Calculated properties

compound, space group, case, theory, density of states within about 0.2 eV of the Fermi energy [states/eV per atom], energy relative to the unstrained structure [meV/atom], uniaxial tensile stress (negative in compression) [GPa]
Pt3S2Se2Te2, P3m1, +3% strain applied along the [11-20] axis, r2SCAN+rVV10, 0.260, 6.829, 3.414